Calculated properties

crystal; symmetry; system; method; remark; result
hydroxylated α-cristobalite SiO₂(101) (4.9 OH/nm², single silanols); -; etch step (*O)3Si(OCH3) + HCl(g) → (*O)3SiCl + CH3OH(g) (HCl replacing OCH3), 1.63 nm² surface cell; transition-state theory on rev-vdW-DF2//r²SCAN+rVV10; r2SCAN+rVV10 missed its lab check on barriers; "log₁₀ of the barrier-crossing rate (s⁻¹ per free site) from the gas phase at 25 °C and 1 Torr -12.7; log₁₀ of the barrier-crossing rate (s⁻¹ per free site) from the gas phase at 250 °C and 1 Torr -6.5; log₁₀ of the barrier-crossing rate (s⁻¹ per free site) from the gas phase at 600 °C and 1 Torr -3.2; log10 of the rate constant in s⁻¹ for passage from the adsorbed state through the TS at 25 °C -9.5; log10 of the rate constant in s⁻¹ for passage from the adsorbed state through the TS at 250 °C -0.2; log10 of the rate constant in s⁻¹ for passage from the adsorbed state through the TS at 600 °C 4.7"
gas-phase dissociative ionization e⁻ + Se(NMe2)(OH) → Se(OH) + NMe2⁺ + 2 e⁻; -; -; r²SCAN-D4//ωB97X-D3(BJ); "not checked against measurements; a ground state's spin is unsure; the ion is taken intact, though it has a lower isomer"; reaction threshold energy from thermochemistry at 0 K 10.68 eV
In-Ga-Zn oxide (amorphous, 1:1:4 metal atomic ratio); -; O atom (neighbours Zn at 1.98 Å (which has 4 O), Zn at 1.98 Å (4 O), Zn at 2.04 Å (5 O), In at 2.27 Å (6 O)), melt-quench model no. 4, without defects, 1 eV smearing, energy calibration from the experimental ZnO peak position; r²SCAN with a full core hole; "not checked against measurements; a learned potential made the glass"; "X-ray absorption cross-section σ at O K-edge peak 1 of 4 1.06 Mb; σ_abs at O K-edge peak 2 of 4 0.89 Mb; O K-edge XANES intensity at the top of peak 3 of 4 (as a cross section) 0.55 Mb; maximum cross-section of the 4th of 4 peaks in the O K-edge absorption spectrum 0.39 Mb"
SrMgPt; Pnma; r2SCAN structure, axes b < a < c; GGA-PBEsol; -; mean Fermi velocity vF 6.44 ×10⁵ m/s
gaseous TaEtCl3; -; name: trichloro(ethyl)tantalum; binary-encounter-Bethe (BEB) theory on Hartree-Fock orbitals with an ωB97M-V threshold; "not checked against measurements; Hartree-Fock's electronic state may differ from DFT's"; "ionization rate constant Kiz for Maxwellian electrons at Te = 2 eV 5e-16 m³/s; ionization rate constant Kiz for Maxwellian electrons at Te = 3 eV 3.6e-15 m³/s; ionization rate constant Kiz for Maxwellian electrons at Te = 5 eV 2.4e-14 m³/s; ionization rate constant Kiz for Maxwellian electrons at Te = 10 eV 1.3e-13 m³/s"
bare a-Al₂O₃; -; "C atom (in C2H6Al; bonded to 3 H and Al) of reacted AlMe3 (split into C2H6Al (on Al and O) and CH3 (on Al)), adsorbate coverage of 0.90 per nm²"; PBEsol ΔSCF on r²SCAN+rVV10 geometries; "its lab check passed, but had no case like this; one small patch, and a learned potential made the glass; other products may be lower"; C 1s core ionization energy (relative to the vacuum level of the surface with no adsorbate, calibrated using one experimental peak) 289.83 eV
Al3Ti; I4/mmm; Al vacancy, D022 structure; r²SCAN + transition-state theory with r²SCAN vibrations; this method missed its lab check on diffusion in compounds; log10 of the defect diffusion coefficient along the c axis in cm²/s at 300 °C -13.1
orthorhombic GeSe; -; copper replacing germanium; HSE; this method missed its lab check; "q_max (stable charge states) 0.00 e; lowest charge state that is stable -1 e"
cubic SrTiO3; Pm-3m; Sb on Sr's site, with the pure elements as reservoirs; r²SCAN with HSE06 band edges; not checked against measurements; "formation energy (EF = Eg/2) 4.56 eV; energetically most favorable charge state, Fermi level halfway between VBM and CBM 1 e"
the gas-phase reaction SnCl3(NMe2) → SnHCl3 + MeN=CH2; -; -; transition-state theory on r²SCAN-D4//PBE0-D3(BJ); not checked against measurements; "base-10 logarithm of the high-pressure limiting rate constant (in s⁻¹) at 200 °C -12.0; base-10 logarithm of the high-pressure limiting rate constant (in s⁻¹) at 300 °C -7.6; base-10 logarithm of the high-pressure limiting rate constant (in s⁻¹) at 400 °C -4.4"
wurtzite Al0.67Sc0.33N with Gd on 2.08% of the cation sites; -; stress-free, one quasi-random Al31Sc16GdN48 cell; r²SCAN+rVV10; -; "mean net Bader charge of Al 2.49 e; mean net Bader charge of Sc 1.88 e; mean net Bader charge of Gd 1.83 e; mean net Bader charge of N -2.27 e"
wurtzite AlN with In on 4.17% of the cation sites; -; stress-free, one quasi-random Al46In2N48 cell, single domain; HSE; not checked against measurements; "piezoelectric stress coefficient e33 1.49 C/m²; piezoelectric stress coefficient e31 -0.60 C/m²; piezoelectric stress coefficient e15 -0.33 C/m²; piezoelectric stress constant e31,f of a clamped thin film -1.03 C/m²"